a-SiO2 with an OH site density of 4.1 sites/nm², reaction O-H* + MoCl5 → O-MoCl4* + HCl at a full inhibitor layer of (tert-butyl)(dimethylamino)dimethylsilane (bound by SiMe2(tBu)(NMe2) + H* → SiC6H15* + C2H7N; 2.1 per nm²), less one molecule per cell,, 1.45 nm² supercell
functional: r2SCAN+rVV10
remark: not checked against measurements; one patch of a glass that a learned potential made; the slab has a lower form
ΔE‡ relative to the separated reactants: 0.12 eV
reaction barrier from the adsorbed state: 0.90 eV
change in transition-state energy due to the inhibitor (inhibited − uninhibited, most favorable site on each): 0.54 eV
reaction energy from the separated reactants to the adsorbed products: -0.48 eV
net reaction energy with reactants and products at infinite separation: 0.11 eV

amorphous Si3N4 with 4.3×10¹⁴ cm⁻² NH2 and 4.3×10¹⁴ cm⁻² NH, reaction N-[C4H8O]* + Hf(OtBu)4 → N-Hf(OtBu)3* + [C4H8O]OtBu* (Hf(OtBu)4 = tetrakis(tert-butoxo)hafnium) at a full inhibitor layer of butanal (bound by butanal → C4H8O*; 0.9 per nm²), 1.16 nm² supercell
functional: ωB97M-V//r2SCAN+rVV10
remark: not checked against measurements; a higher saddle may lie on the way; an unconfirmed saddle; its edge-sharing tetrahedra may be unusually reactive; one patch of a glass that a learned potential made; the slab has a lower form
ΔE‡ relative to the separated reactants: 1.04 eV

a-Al2O3 with an OH site density of 7.2 sites/nm², reaction [C4H7O2]* + MoCl5 → Cl* + [C4H7O2]MoCl4* at a full inhibitor layer of butanoic acid (bound by nPrCOOH + OH* → C4H7O2* + H2O; 4.5 per nm²), 1.11 nm² supercell
functional: r2SCAN+rVV10
remark: not checked against measurements; from a constrained structure, not a true saddle; one patch of a glass that a learned potential made; the constraint may raise the top; the slab has a lower form
ΔE‡ relative to the separated reactants: 0.16 eV
reaction barrier from the adsorbed state: 0.73 eV

Cu2O(100) with bridging OH at an areal density of 5.6/nm², standing in for copper's native oxide, reaction C4H9S* + H2 → BuSH + H* at a full inhibitor layer of butanethiol (bound by BuSH + OH* → C4H9S* + H2O; 5.6 per nm²), 1.43 nm² supercell
functional: optB88-vdW//r2SCAN+rVV10
remark: r2SCAN+rVV10 missed its lab check on layers' densities and losses; a higher saddle may lie on the way
ΔE‡ relative to the separated reactants: 1.80 eV
maximum activation energy from any minimum along the reaction path: 1.29 eV

clean W(110) surface, reaction [S]* + HfCp2Cl2 → Cl* + [S]Hf(C5H5)2Cl* (HfCp2Cl2 = dichlorobis(cyclopentadienyl)hafnium) at a full inhibitor layer of butanethiol (bound by BuSH → C4H9* + S* + ½ H2; 2.7 per nm²), 1.48 nm² supercell
functional: r2SCAN+rVV10
remark: not checked against measurements; from a constrained structure, not a true saddle
ΔE‡ relative to the separated reactants: 0.46 eV
reaction barrier from the adsorbed state: 1.36 eV

pristine TiN(100), reaction Ru(dmbd)(CO)3 → Ru(CO)3* + dmbd* (Ru(dmbd)(CO)3 = tricarbonyl(2,3-dimethylbutadiene)ruthenium) at a full inhibitor layer of acetylacetone (enol) (bound by Hacac → C5H7O2* + ½ H2; 3.4 per nm²), 1.78 nm² supercell
functional: optB88-vdW//r2SCAN+rVV10
remark: not checked against measurements; from a constrained structure, not a true saddle
ΔE‡ relative to the separated reactants: 5.82 eV
change in transition-state energy due to the inhibitor (inhibited − uninhibited, most favorable site on each): 6.74 eV

clean Ru(0001) surface, reaction SiH3(nBu) → C4H11Si* + H* (by C-H scission; SiH3(nBu) = butylsilane), 1.01 nm² supercell
functional: r2SCAN+rVV10
remark: this method missed its lab check on barriers; other bonds change too
ΔE‡ relative to the separated reactants: -2.71 eV
maximum activation energy from any minimum along the reaction path: 0.42 eV

amorphous SiBCN with 8% H (modelled as Si28B24N54C8H10), reaction Si-N + HF → Si-F + H-N of one molecule with one Si-N bond, at one 1.83 Å bond picked for a low product, with the attacked Si bonded to 3 N and 1 C, and the leaving N to 1 B and 2 Si at angles of 97° and 127° to the bond
functional: r2SCAN+rVV10
remark: barely checked against measurements; the glass is a bond-switching model; this glass's gap and easiest reactions may be those of defects; probably about 0.2 eV too low, to judge by coupled cluster on molecules
transition state energy E_TS (referenced to the free gas and pristine glass): 0.07 eV
reaction barrier measured from the molecule's most stable state beside the bond: 0.44 eV

hydrogenated amorphous silicon carbonitride (SiCN:H) with 39% H (modelled as Si36N22C28H54), reaction Si-N + H2O → Si-OH + H-N of one molecule with one Si-N bond, at one 1.79 Å bond picked for a low product, with the attacked Si bonded to 4 N, and the leaving N to 3 Si at angles of 112° and 127° to the bond
functional: r2SCAN+rVV10
remark: barely checked against measurements; the glass is a bond-switching model; probably about 0.2 eV too low, to judge by coupled cluster on molecules
transition state energy E_TS (referenced to the free gas and pristine glass): 2.18 eV
reaction barrier measured from the molecule's most stable state beside the bond: 1.08 eV

a-HfO2 with an OH site density of 6.7 sites/nm², reaction ZrCp(NMe2)3 → Zr(C5H5)(NMe2)2* + NMe2* (ZrCp(NMe2)3 = (cyclopentadienyl)tris(dimethylamido)zirconium), 1.19 nm² supercell
functional: r2SCAN+rVV10
remark: this method missed its lab check on barriers; a lower path may exist; one patch of a glass that a learned potential made; the saddle may be that of another motion
ΔE‡ relative to the separated reactants: -0.30 eV

glassy Zn2SiO4, reaction Si-O + HF → Si-F + H-O of one molecule with one Si-O bond, one scissile bond (1.64 Å, chosen for a low TS), attacked Si center bound to 4 O, leaving-group O to 1 Si and 2 Zn at 108° and 125° to the scissile bond
functional: PBE0-D3(BJ) on r2SCAN+rVV10 geometries
remark: barely checked against measurements; a learned potential made the glass; other bonds change too; probably about 0.2 eV too low, to judge by coupled cluster on molecules; the search is unsure in glasses with a metal; includes a lasting rearrangement of the glass; a higher saddle may lie on the way
transition state energy E_TS (referenced to the free gas and pristine glass): -0.19 eV

clean Cu(111) surface, reaction RuO4 → RuO3* + O* at a full inhibitor layer of aniline (bound by aniline → C6H6N* + ½ H2; 5.4 per nm²), 1.48 nm² supercell
functional: rev-vdW-DF2//r2SCAN+rVV10
remark: not checked against measurements; the top may be a constrained point on the way into the layer
ΔE‡ relative to the separated reactants: 3.33 eV
change in transition-state energy due to the inhibitor (inhibited − uninhibited, most favorable site on each): 5.13 eV

glassy MgSiO3, reaction Si-O + HF → Si-F + H-O of one molecule with one Si-O bond, one scissile bond (1.59 Å, chosen for a low TS), attacked Si center bound to 4 O, leaving-group O to 1 Si and 2 Mg at 90° and 135° to the scissile bond
functional: r2SCAN+rVV10
remark: barely checked against measurements; a learned potential made the glass; other bonds change too; probably about 0.2 eV too low, to judge by coupled cluster on molecules; the search is unsure in glasses with a metal; the highest of 2 saddles; the attacked bond doesn't fully break; counted from a lower form of the glass
transition state energy E_TS (referenced to the free gas and pristine glass): -0.32 eV

OH-terminated disordered RuO2 layer on Ru(0001) at 3.8 OH/nm², modelling native ruthenium oxide, reaction HfCl4 → HfCl3* + Cl* at a full inhibitor layer of acetylacetone (enol) (bound by Hacac + OH* → C5H7O2* + H2O; 2.5 per nm²), 1.57 nm² supercell
functional: r2SCAN+rVV10
remark: not checked against measurements; one patch of a glass that a learned potential made
ΔE‡ relative to the separated reactants: -1.00 eV
reaction barrier from the adsorbed state: 0.91 eV
change in transition-state energy due to the inhibitor (inhibited − uninhibited, most favorable site on each): 1.20 eV
reaction energy from the separated reactants to the adsorbed products: -1.77 eV

clean C54-TiSi2(001), reaction butanal → C4H7O* + H* (by C-H scission), 1.57 nm² supercell
functional: RPBE//r2SCAN+rVV10
remark: r2SCAN+rVV10 missed its lab check on barriers; other bonds change too; the slab has a lower form
ΔE‡ relative to the separated reactants: -0.31 eV

amorphous InGaZnO4 with 6.9 OH per nm², reaction O-[C3H9Si]* + HfCl4 → O-HfCl3* + [C3H9Si]Cl at a full inhibitor layer of (dimethylamino)trimethylsilane (bound by SiMe3(NMe2) + H* → SiC3H9* + C2H7N; 3.4 per nm²), 1.16 nm² cell
functional: r2SCAN+rVV10
remark: not checked against measurements; one patch of a glass that a learned potential made; the slab has a lower form
ΔE‡ relative to the separated reactants: 1.49 eV
reaction barrier from the adsorbed state: 1.87 eV
reaction energy from the separated reactants to the adsorbed products: 1.41 eV
net reaction energy with reactants and products at infinite separation: -0.02 eV